DFT results

Crystal  Method  W-C distance in the transition state (breaking bond) [Å]  Magnitude of the transition state's imaginary frequency (rigid slab) [cm-1]  Net Bader charge on the adsorbate in the transition state [e]  Zero-point correction to the forward barrier [eV]
scission of surface-bound WO(CH3)F3 into surface-bound WOF3 and CH3 on W(110)  rev-vdW-DF2  2.82  136  -1.85  -0.06